First-principles data

1. free-standing single layer of 1T-SnS$_2$ with one adsorbed chromium atom: rev-vdW-DF2 (remark: the adatom has sunk in, nearly as a split interstitial; not checked against measurements) binding energy of the free neutral atom to the sheet (positive if bound) 3.70 eV
2. β-Ga$_2$O$_3$:Te (C2/m) with [Te] = 1.6×10²¹ cm⁻³ (4.17% of the Ga sites), r2SCAN cell dimensions of the dopant-free crystal, periodic neutral dopants on 6-coordinate sites with O ligands, local point group m, spin-orbit effects excluded: TASK on r2SCAN geometries (remark: not checked against measurements; another form is close in energy, and other methods may prefer it) mean energy of the lowest minority-spin Te p level in the conduction band (above the valence band edge) 5.07 eV, bottom of the lowest minority-spin Te p level in the conduction band (above the valence band edge) 4.81 eV, top of the lowest minority-spin Te p level in the conduction band (above the valence band edge) 5.28 eV, filling of the lowest minority-spin Te p level in the conduction band 0.0 %, share on Te of the lowest minority-spin Te p level in the conduction band 47 %
3. bilayer of GaSe-type In2SSe (S-In-In-Se from the bottom) on GaSe-type In2SSe (Se-In-In-S from the bottom) midway between AbbA BccB and AbbA CaaC stacking, stacking order: bottom → top, anions: uppercase: DFT (LDA) (remark: not checked against measurements) E − E(AbbA BccB) 24.66 meV per unit cell, vertical distance between the nearest atomic planes of adjacent layers 2.922 Å
4. wurtzite aluminum nitride [P6$_3$mc, #186], Ca-Si pair ($\mathrm{Ca_{Al}}$–$\mathrm{Si_{Al}}$), charge 0, atom: N with 1 Si at 1.71 Å, 2 Al at 1.87 to 1.89 Å and 1 Ca at 2.23 Å, 1.7 Å from the defect: PBEsol ΔSCF on r2SCAN geometries (remark: such values missed their lab check) N 1s core-level shift relative to the perfect crystal -0.11 eV